Simulation summary

monoclinic SnLiRbO$_{2}$ (C2/m, no. 12) by r2SCAN+rVV10 => EFG tensor eigenvalue V$_{zz}$ for Rb -7.47 ×10²¹ V/m², asymmetry parameter of the electric field gradient at Rb 0.35, unsigned quadrupole coupling constant (QCC) of Rb 24.1 MHz, highest pure quadrupole resonance frequency of rubidium 12.3 MHz, EFG tensor eigenvalue V$_{zz}$ for Li 0.155 ×10²¹ V/m², asymmetry parameter of the electric field gradient at Li 0.32
GeN4H10F6 (P21/c) by r2SCAN+rVV10 => EFG tensor eigenvalue V$_{zz}$ for Ge 4.25 ×10²¹ V/m², asymmetry parameter of the electric field gradient at Ge 0.05, unsigned quadrupole coupling constant (QCC) of Ge 20.1 MHz, highest pure quadrupole resonance frequency of germanium 3.36 MHz
monoclinic URb$_{2}$Br$_{2}$Cl$_{4}$ (C2/m, no. 12) by r2SCAN+U => EFG tensor eigenvalue V$_{zz}$ for Rb 0.71 ×10²¹ V/m², asymmetry parameter of the electric field gradient at Rb 0.47, unsigned quadrupole coupling constant (QCC) of Rb 2.28 MHz, highest pure quadrupole resonance frequency of rubidium 1.18 MHz, EFG tensor eigenvalue V$_{zz}$ for Br 5.84 ×10²¹ V/m², asymmetry parameter of the electric field gradient at Br 0.11
Sillén X1 phase BiBaO$_{2}$Br by DFT (r2SCAN) => EFG tensor eigenvalue V$_{zz}$ for Ba 3.90 ×10²¹ V/m², asymmetry parameter of the electric field gradient at Ba 0.76, unsigned quadrupole coupling constant (QCC) of Ba 22.3 MHz, highest pure quadrupole resonance frequency of barium 12.2 MHz, EFG tensor eigenvalue V$_{zz}$ for Bi -37.5 ×10²¹ V/m², asymmetry parameter of the electric field gradient at Bi 0.41
SrNiPdGa2 (I-4m2) by DFT (r2SCAN) => EFG tensor eigenvalue V$_{zz}$ for Sr -4.20 ×10²¹ V/m², asymmetry parameter of the electric field gradient at Sr 0.00, unsigned quadrupole coupling constant (QCC) of Sr 30.9 MHz, highest pure quadrupole resonance frequency of strontium 5.16 MHz, EFG tensor eigenvalue V$_{zz}$ for Ni -1.30 ×10²¹ V/m², asymmetry parameter of the electric field gradient at Ni 0.00
orthorhombic Al$_{4}$IrFeY$_{2}$ (Amm2, no. 38) by DFT (r2SCAN) => EFG tensor eigenvalue V$_{zz}$ for Fe -2.52 ×10²¹ V/m², asymmetry parameter of the electric field gradient at Fe 0.00
monoclinic U$_{2}$YTl$_{3}$Se$_{6}$ (C2/m, no. 12) by r2SCAN+rVV10 => EFG tensor eigenvalue V$_{zz}$ for Y 0.73 ×10²¹ V/m², asymmetry parameter of the electric field gradient at Y 0.38
Zr4NbTe4 (I4/m) by DFT (r2SCAN) => EFG tensor eigenvalue V$_{zz}$ for Zr -4.46 ×10²¹ V/m², asymmetry parameter of the electric field gradient at Zr 0.07, unsigned quadrupole coupling constant (QCC) of Zr 19.0 MHz, highest pure quadrupole resonance frequency of zirconium 5.68 MHz, EFG tensor eigenvalue V$_{zz}$ for Nb -10.4 ×10²¹ V/m², asymmetry parameter of the electric field gradient at Nb 0.00
tetragonal AlYLa$_{2}$ (P4mm, no. 99) by DFT (r2SCAN) => EFG tensor eigenvalue V$_{zz}$ for Y 2.90 ×10²¹ V/m², asymmetry parameter of the electric field gradient at Y 0.00, EFG tensor eigenvalue V$_{zz}$ for Al -1.33 ×10²¹ V/m², asymmetry parameter of the electric field gradient at Al 0.00, unsigned quadrupole coupling constant (QCC) of Al 4.70 MHz, highest pure quadrupole resonance frequency of aluminum 1.41 MHz
double perovskite IrNiLa$_{2}$O$_{6}$ by r2SCAN+U => EFG tensor eigenvalue V$_{zz}$ for La -9.76 ×10²¹ V/m², asymmetry parameter of the electric field gradient at La 0.66, unsigned quadrupole coupling constant (QCC) of La 48.6 MHz, highest pure quadrupole resonance frequency of lanthanum 9.93 MHz, EFG tensor eigenvalue V$_{zz}$ for Ni 2.03 ×10²¹ V/m², asymmetry parameter of the electric field gradient at Ni 0.61
orthorhombic FeCa$_{2}$O$_{4}$ (Pbam, no. 55) by r2SCAN+U => EFG tensor eigenvalue V$_{zz}$ for Ca -3.21 ×10²¹ V/m², asymmetry parameter of the electric field gradient at Ca 0.21, unsigned quadrupole coupling constant (QCC) of Ca 3.16 MHz, highest pure quadrupole resonance frequency of calcium 0.675 MHz, EFG tensor eigenvalue V$_{zz}$ for Fe -5.88 ×10²¹ V/m², asymmetry parameter of the electric field gradient at Fe 0.41
monoclinic Sn$_{2}$Au$_{8}$Si (C2/m, no. 12) by DFT (r2SCAN) => EFG tensor eigenvalue V$_{zz}$ for Sn 6.45 ×10²¹ V/m², asymmetry parameter of the electric field gradient at Sn 0.37, EFG tensor eigenvalue V$_{zz}$ for Si 1.29 ×10²¹ V/m², asymmetry parameter of the electric field gradient at Si 0.81
tetragonal Zn$_{5}$AgZr$_{4}$ (P4/mmm, no. 123) by DFT (r2SCAN) => EFG tensor eigenvalue V$_{zz}$ for Ag -5.48 ×10²¹ V/m², asymmetry parameter of the electric field gradient at Ag 0.00
rhombohedral CuSr$_{2}$O$_{2}$Br (R$\bar{3}$m, no. 166) by DFT (r2SCAN) => EFG tensor eigenvalue V$_{zz}$ for Br 4.67 ×10²¹ V/m², asymmetry parameter of the electric field gradient at Br 0.00, unsigned quadrupole coupling constant (QCC) of Br 34.8 MHz, highest pure quadrupole resonance frequency of bromine 17.4 MHz
orthorhombic VFeMg$_{6}$O$_{8}$ (Cmmm, no. 65) by r2SCAN+U => EFG tensor eigenvalue V$_{zz}$ for Fe 20.1 ×10²¹ V/m², asymmetry parameter of the electric field gradient at Fe 0.06, EFG tensor eigenvalue V$_{zz}$ for V 0.027 ×10²¹ V/m², asymmetry parameter of the electric field gradient at V 0.62, unsigned quadrupole coupling constant (QCC) of V 0.034 MHz, highest pure quadrupole resonance frequency of vanadium 0.007 MHz
LuPa2O6 (Immm) by DFT (r2SCAN) => EFG tensor eigenvalue V$_{zz}$ for Lu 0.92 ×10²¹ V/m², asymmetry parameter of the electric field gradient at Lu 1, unsigned quadrupole coupling constant (QCC) of Lu 77.5 MHz, highest pure quadrupole resonance frequency of lutetium 14.8 MHz
hexagonal NiZr$_{2}$P$_{2}$ (P6$_{3}$/mmc, no. 194) by DFT (r2SCAN) => EFG tensor eigenvalue V$_{zz}$ for Zr -0.57 ×10²¹ V/m², asymmetry parameter of the electric field gradient at Zr 0.00, unsigned quadrupole coupling constant (QCC) of Zr 2.41 MHz, highest pure quadrupole resonance frequency of zirconium 0.722 MHz, EFG tensor eigenvalue V$_{zz}$ for Ni 0.04 ×10²¹ V/m²
SrNi2Pt3 (P6/mmm) by DFT (r2SCAN) => EFG tensor eigenvalue V$_{zz}$ for Sr 3.62 ×10²¹ V/m², asymmetry parameter of the electric field gradient at Sr 0.00, unsigned quadrupole coupling constant (QCC) of Sr 26.7 MHz, highest pure quadrupole resonance frequency of strontium 4.45 MHz, EFG tensor eigenvalue V$_{zz}$ for Ni 3.04 ×10²¹ V/m², asymmetry parameter of the electric field gradient at Ni 0.00
tetragonal GaCu$_{4}$La$_{2}$Si$_{3}$ (P$\bar{4}$m2, no. 115) by DFT (r2SCAN) => EFG tensor eigenvalue V$_{zz}$ for La 6.10 ×10²¹ V/m², asymmetry parameter of the electric field gradient at La 0.47, unsigned quadrupole coupling constant (QCC) of La 30.4 MHz, highest pure quadrupole resonance frequency of lanthanum 6.36 MHz, EFG tensor eigenvalue V$_{zz}$ for Ga -8.77 ×10²¹ V/m², asymmetry parameter of the electric field gradient at Ga 0.00
tetragonal Rh$_{4}$Lu$_{5}$Ge$_{10}$ (P4/mbm, no. 127) by DFT (r2SCAN) => EFG tensor eigenvalue V$_{zz}$ for Rh -4.17 ×10²¹ V/m², asymmetry parameter of the electric field gradient at Rh 0.66
orthorhombic ZnAuSrBa (Amm2, no. 38) by DFT (r2SCAN) => EFG tensor eigenvalue V$_{zz}$ for Ba 3.79 ×10²¹ V/m², asymmetry parameter of the electric field gradient at Ba 0.53, unsigned quadrupole coupling constant (QCC) of Ba 21.6 MHz, highest pure quadrupole resonance frequency of barium 11.3 MHz, EFG tensor eigenvalue V$_{zz}$ for Sr 3.40 ×10²¹ V/m², asymmetry parameter of the electric field gradient at Sr 0.78
monoclinic C$_{12}$H$_{15}$Cl$_{2}$O$_{4}$P (P2$_{1}$, no. 4) by r2SCAN+rVV10 => EFG tensor eigenvalue V$_{zz}$ for P 6.09 ×10²¹ V/m², asymmetry parameter of the electric field gradient at P 0.79
orthorhombic MnSrBaS$_{3}$ (Pnma, no. 62) by r2SCAN+rVV10 => EFG tensor eigenvalue V$_{zz}$ for Ba -5.37 ×10²¹ V/m², asymmetry parameter of the electric field gradient at Ba 0.41, unsigned quadrupole coupling constant (QCC) of Ba 30.7 MHz, highest pure quadrupole resonance frequency of barium 15.8 MHz, EFG tensor eigenvalue V$_{zz}$ for Sr -3.02 ×10²¹ V/m², asymmetry parameter of the electric field gradient at Sr 0.86
cubic PtMg$_{23}$Y$_{6}$ (Fm$\bar{3}$m, no. 225) by DFT (r2SCAN) => EFG tensor eigenvalue V$_{zz}$ for Y -1.57 ×10²¹ V/m², asymmetry parameter of the electric field gradient at Y 0.00, EFG tensor eigenvalue V$_{zz}$ for Pt 0.00 ×10²¹ V/m²